Simulation summary

Crystal & Case & Functional & Remark & Result \\
\hline
reaction SiH$_3$(NC$_4$H$_8$)(g) → SiH$_2$(NC$_4$H$_8$)(g) + H(g) & ligand: pyrrolidino & r2SCAN-D4//ωB97X-D3(BJ) & not checked against measurements & bond dissociation energy at 0 K 3.55 eV \\
gaseous SnMe3(NMe2)⁻ & doublet, anion of: (dimethylamido)trimethyltin & ωB97X-D3(BJ) & the ion is at best metastable & highest Hirshfeld spin population on one methyl ligand 0.22; Hirshfeld spin population on the dimethylamido ligand 0.26 \\
water molecule taken up intact or as two OH groups by an amorphous oxide of indium, gallium and zinc in the atomic ratio 3:1:1 & at a site beside a void where it rests at charge 0 as two hydroxyls, with O bonded to Ga at 1.89 Å, In at 2.23 Å, and O bonded to Ga at 1.97 Å, In at 2.23 Å, Fermi level at the conduction band minimum, against water vapour & r²SCAN & a learned potential made the glass; not checked against measurements, and a related check on crystals missed; without dispersion; one site in one model & formation energy (charge 0) -1.01 eV \\
a rearranged form of bare β-Ga2O3(010), after adsorbing 2.9 H per nm² & 1.37 nm² cell & r2SCAN+rVV10 & a rebuilt layer, which a real surface needn't reach & shift of the vacuum level from the unmodified surface (against the potential deep in the slab) -0.88 eV \\
single Mo adatom on free-standing pristine monolayer 1H-MoS$_2$ under 4% biaxial tensile strain & - & rev-vdW-DF2 on r2SCAN+rVV10 geometries & not checked against measurements; may not be converged; assumes that the spin changes freely & barrier to pass through the sheet from its deepest site 1.63 eV \\
gaseous CF3COMe & name: 1,1,1-trifluoroacetone & ωB97X-D3(BJ) & - & shortest C-H bond length 1.088 Å; longest C-H bond length 1.093 Å; shortest C-C bond length 1.502 Å; longest C-C bond length 1.555 Å; C-O bond length 1.197 Å; shortest C-F bond length 1.325 Å \\
the reaction HCN* → CH* + N* on W(110) & - & rev-vdW-DF2 & - & C-N distance in the transition state (breaking bond) 2.00 Å; magnitude of the transition state's imaginary frequency (rigid slab) 392 cm-1; net Bader charge on the adsorbate in the transition state -1.76 e; zero-point correction to the forward barrier -0.07 eV \\
gas-phase dissociation TiF4(NHMe2)⁻ → TiF3(NHMe2)⁻ + F & - & ωB97M-V//ωB97X-D3(BJ) & not checked against measurements; a ground state's spin is unsure; spin-contaminated & dissociation energy at 0 K 6.48 eV \\
(01$\bar{1}$2) facet of InF$_3$ & reaction InBr2* + F* + HBr(g) → InBr3* + HF(g) at a top In atom (originally bonded to 6 F), 1.17 nm² surface cell & ωB97M-V//r2SCAN+rVV10 & not checked against measurements; a state may be metastable & reaction energy of the ligand's uptake -0.03 eV \\
the aqueous cleavage of the Si-Si bond of Si(SiH3)2F-SiH3 (a cluster model of silicon) by OH⁻ & 3 further explicit waters, etchant at 1 mol/L, associative path & ωB97M-V/SMD//B3LYP-D4 & this method missed its lab check & electronic energy of the reactant complex relative to the separated reactants -40.4 kJ/mol; electronic energy of the first transition state relative to the separated reactants (Si-O forms and H transfer) -41.3 kJ/mol; electronic energy of the first intermediate relative to the separated reactants (adduct) -88.3 kJ/mol; electronic energy of the second intermediate relative to the separated reactants (with the bond broken and a new group on the center) -58.6 kJ/mol; electronic energy of the third transition state relative to the separated reactants (H transfer) -53.0 kJ/mol; electronic energy of the product complex relative to the separated reactants -167.7 kJ/mol \\
interstitial Mo in amorphous In$_2$O$_3$ & charge state +6, ground-state site in each structural model, averaged over models & r²SCAN & this method missed its lab check; a learned potential made the glass & distance from Mo to its nearest atom 1.77 Å \\
monoclinic ZrO$_2$ & H–F complex (H$_{\mathrm{i}}$–F$_{\mathrm{i}}$), charge +1, spin 1/2, about C1 symmetry, nucleus: O with 3 Zr at 2.07 to 2.18 Å and 1 O at 2.25 Å, 2.25 Å from the atom with the most spin & HSE & - & isotropic ¹⁷O hyperfine coupling a -50.5 MHz; axial ¹⁷O hyperfine coupling b (A∥ = a + 2b) -32.8 MHz; quadrupole coupling eQVzz/h of ¹⁷O -2.86 MHz; field-gradient asymmetry η 0.58; net spin on the atom (in its Voronoi cell) 0.195 electrons; net s spin on the atom (in its PAW sphere) 0.007 electrons \\